DFT-r2SCAN predicts that the (001) surface of AgBO2 (C2/c) (7.6 Å film) has a calculated energy band gap of 2.42 eV. DFT-HSE06 predicts that monoclinic Ag4SiSe4 (Cm, no. 8) has a calculated energy band gap of 0.96 eV. DFT-HSE06 predicts that the (11-20) surface of Sc3C (R-3m) (9.8 Å film) has a calculated energy band gap of 0.00 eV. DFT-r2SCAN gives tetragonal GaInYLa (P4mm, no. 99) a calculated energy band gap of 0.00 eV. DFT-r2SCAN gives a (10-10) thin film of Zn2Cu7 (thickness of about 12 Å, with substitution of the outermost Cu by Ag) a calculated energy band gap of 0.00 eV. DFT-r2SCAN gives the (100) surface of Cs2AgAuCl6 (I4/mmm) (10.8 Å film) a calculated energy band gap of 1.10 eV. DFT-HSE06 gives monoclinic GaAgOS (P2_1/c, no. 14) a calculated energy band gap of 1.77 eV. DFT-HSE06 gives a (110)-oriented surface of tetragonal Pt4Rh4Mo (I4/mmm, no. 139) (11.5 Å thick) a calculated energy band gap of 0.00 eV. DFT-PBEsol predicts that CsTeSe3 (P21/c) has a calculated energy band gap of 0.51 eV. DFT-PBEsol gives a (010) film of WPt3Ni (about 14 Å thick (on the ordered crystal's own axes)) a calculated energy band gap of 0.00 eV. DFT (LDA) gives chalcopyrite zinc silicon nitride a calculated energy band gap of 3.25 eV. DFT-r2SCAN gives Ba3NiRu2Ir3Sb4As2 (C2) a calculated energy band gap of 0.00 eV.